Formula, Case, Functional, Remark, Result
"Ti–Br pair (neutral atoms, isolated)", "pair energy minus the sum of the isolated-atom energies, lowest state found", scalar-relativistic Hartree-Fock, not checked against measurements, interaction energy at a separation of 1.2 Å 56.23 eV; interaction energy at a separation of 1.3 Å 38.46 eV; interaction energy at a separation of 1.4 Å 25.60 eV; interaction energy at a separation of 1.5 Å 16.78 eV; interaction energy at a separation of 1.6 Å 10.58 eV; interaction energy at a separation of 1.8 Å 3.049 eV
"P–Lu pair (neutral atoms, isolated)", "pair energy minus the sum of the isolated-atom energies, lowest state found", scalar-relativistic MP2, "not checked against measurements; less sure, as one determinant describes the pair poorly", interaction energy at a separation of 1.4 Å 19.35 eV
"Se–W pair (neutral atoms, isolated)", "pair energy minus the sum of the isolated-atom energies, lowest state found", scalar-relativistic ωB97M-V, not checked against measurements, interaction energy at a separation of 0.35 Å 8621.3 eV; interaction energy at a separation of 0.4 Å 5872.8 eV; interaction energy at a separation of 0.45 Å 4137.1 eV; interaction energy at a separation of 0.5 Å 2972.0 eV; interaction energy at a separation of 0.6 Å 1555.0 eV; interaction energy at a separation of 0.7 Å 860.2 eV
"Ga–Nb pair (neutral atoms, isolated)", "pair energy minus the sum of the isolated-atom energies, lowest state found", scalar-relativistic LDA, not checked against measurements, interaction energy at a separation of 0.7 Å 590.5 eV; interaction energy at a separation of 0.8 Å 348.7 eV; interaction energy at a separation of 0.9 Å 216.4 eV; interaction energy at a separation of 1 Å 137.8 eV; interaction energy at a separation of 1.1 Å 88.35 eV; interaction energy at a separation of 1.2 Å 56.68 eV